DFT results

With AM05, we obtain for O3SiZn in Ibam, No. 72 (-2% uniaxial strain along [001]) a mean electronic relative permittivity of 2.640 and a long-wavelength refractive index (mean over directions) of 1.625. Experiment gives unstrained O3SiZn (amorphous) a refractive index of 1.65 (at 589 nm). With DFT-PBEsol, we obtain for alpha-CsO4Re in I4_1/amd, No. 141 a lattice constant a of 5.908 Å, a lattice constant c of 14.65 Å and a density of 4.976 g/cm³. Experimentally, CsO4Re (orthorhombic H0_4, Pnma) has a density of 4.99 g/cm³. Calculations on Ga2S5Sb2Se in C2, No. 5 with DFT (r2SCAN) yield a density of 3.980 g/cm³, a mean distance to the nearest neighbour of 2.342 Å, a lattice constant b of 6.555 Å, a lattice constant c of 8.741 Å, a β of the conventional cell of 125.0 ° and a mean distance from the Sb site to its 6 nearest neighbours of 2.946 Å. With hybrid DFT (HSE06), we obtain for MgCdSe2 (magnesium cadmium selenide) in Amm2, No. 38 a density of 4.195 g/cm³, a mean distance to the nearest neighbour of 2.596 Å, a lattice constant a of 4.433 Å, a lattice constant b of 8.919 Å, a lattice constant c of 11.80 Å and a mean distance from the Se site to its 4 nearest neighbours of 2.641 Å. Calculations on CaO6PbSe in P312, No. 149 with DFT (r2SCAN) yield an energy of formation of -1.40 eV/atom. With hybrid DFT (HSE06), we obtain for C4NbSiTa2 in P3m1, No. 156 an elastic constant C33 of 357.7 GPa, an elastic constant C44 of 67.24 GPa, a Poisson's ratio (Hill average) of 0.319, a longitudinal speed of sound in a polycrystal of 6.349 km/s, a transverse speed of sound in a polycrystal of 3.276 km/s and an elastic Debye temperature of 464.1 K. Calculations on intermetallic MgTiFe4 in F-43m, No. 216 (+0.5% uniaxial strain along [111]) with DFT-PBEsol (remark: doubtful) yield a lattice constant a of 6.678 Å, a density of 6.590 g/cm³, a mean distance to the nearest neighbour of 2.490 Å, a shortest distance from Mg to its first shell of neighbours of 2.763 Å, a longest distance from Mg to its first shell of neighbours of 2.901 Å and a mean transverse strain of -0.120 %. With DFT-PBEsol, we obtain for Zr3VC2P2 in P-3m1 (remark: without LO-TO splitting) a top optical phonon of 559 cm-1. Calculations on RuGaF6 (ruthenium gallium fluoride) in R-3, No. 148 with WC yield a largest spin moment on one atom of 0.806 μB. Calculations on CuF6Sb in P3m1, No. 156 with LDA+U yield a density of states within about 0.4 eV of the Fermi level of 0.200 states/eV per atom, a spin polarisation near the Fermi level of -21.74 % and a largest spin moment on one atom of 0.680 μB. Calculations on C6Si5Ta in P-4m2, No. 115 with DFT-PBEsol yield an energy of formation of -0.09 eV/atom. With HSE06+D3, we obtain for BrI2 in C2, No. 5 (-0.5% uniaxial strain along [100]) (remark: doubtful: it relaxed to a cell whose proportions differ from the given one's by over 8%) a computed smallest direct gap of 2.552 eV, a hole mass (harmonic mean over directions) of 1.510 m_e, an energy relative to the unstrained cell of 0.068 meV/atom and a uniaxial stress, positive in tension of -0.025 GPa. With vdW-DF3-opt2, we obtain for stannite CdCu2S4Sn a volume of 21.2 Å³/atom. With r²SCAN+D3(BJ), we obtain for HfTe (hafnium telluride) in P4/nmm, No. 129 (+3.6% biaxial strain in the (001) plane, other dimensions held) a mean distance to the nearest neighbour of 2.987 Å, a shortest distance from Hf to its first shell of neighbours of 2.987 Å and a longest distance from Hf to its first shell of neighbours of 3.223 Å. Calculations on intermetallic CrMn3Ni2 in Amm2, No. 38 (+2.4% biaxial strain in the (001) plane, other dimensions held) with DFT (r2SCAN) yield a mean distance to the nearest neighbour of 2.456 Å, a shortest distance from Mn to its first shell of neighbours of 2.432 Å and a longest distance from Mn to its first shell of neighbours of 2.546 Å. Calculations on intermetallic Ni5Al6 in Immm, No. 71 with EAM (force field) yield a volume of 12.2 Å³/atom.